| compound | case | method | remark | result |
|---|---|---|---|---|
| TaIr3 contact to Ge(001) | - | DFT-r2SCAN | - | specific interface energy γi 1.14 J/m2 |
| HfO2(100) (P42/nmc)/WO3(001) (P4/nmm) stack | - | r²SCAN+rVV10 | - | work of separation 0.53 J/m2; shortest film–substrate distance 2.25 Å; interface dipole potential step ΔV -0.01 eV |
| a-SiO2/largely crystalline HfO2 stack with a dipole layer of PO_x, 3.6×10¹⁴ cations cm⁻² | - | r²SCAN with HSE06's opening | a learned potential made the glass; this method failed its lab check | calculated band gap Eg of the slab 4.951 eV |
| ZrSeS on SnS2 | - | r²SCAN+rVV10 with HSE06 band edges | - | CBM of ZrSeS relative to SnS2 0.050 eV |
| R-3 MgTiO3(10-14) on R-3c NdAlO3(11-20) | - | r²SCAN+rVV10 with HSE06 band edges | 4f levels left out | VBM of MgTiO3 relative to NdAlO3 -0.87 eV; CBM of MgTiO3 relative to NdAlO3 -1.28 eV |
| Ge-for-Ga substitution at the Au/β-Ga2O3 interface, Au(001) on β-Ga2O3(100) | 2.83×10¹⁴/cm² | DFT-r2SCAN | a lone dopant may differ; an idealized interface; this method failed its lab check on Si and Ge | electron Schottky barrier height 0.31 eV; valence-band Schottky barrier 2.72 eV |
| ML GeS on a Ti(11-20) electrode | - | r²SCAN+rVV10 | the sheet didn't stay whole | ideal work of separation (unrelaxed) 8.694 J/m2; interface distance d -0.007 Å; WF of the contact 3.353 eV; sheet-induced vacuum level shift 1.322 eV |
| Pm-3m PrCd(111) on P42/mnm TiO2(101) | - | r²SCAN+rVV10 | this method failed a lab check: work of separation | work of separation 1.87 J/m2 |
| BaF2(111) (Fm-3m)/WO3(001) (P4/nmm) stack | - | r²SCAN+rVV10 | - | work of separation 0.19 J/m2; shortest film–substrate distance 2.75 Å; interface dipole potential step ΔV 0.08 eV |
| Y3Si5 contact to 6H-SiC(000-1) | - | r²SCAN with HSE06 band edges | this method failed its lab check | Schottky barrier height for electrons 1.60 eV; Schottky barrier height for holes 1.31 eV |
| Pd on ZnTe(110) | - | DFT-r2SCAN | - | specific interface energy γi -0.06 J/m2 |
| GaAs1−xSbx (x = 0.875)–CdSe heterointerface, (110) orientation, at the in-plane lattice constant of InAs | - | HSE06+SOC | - | VBM of GaAs0.125Sb0.875 relative to CdSe 1.415 eV; calculated energy gap of GaAs0.125Sb0.875 0.459 eV; calculated energy gap of CdSe 1.382 eV |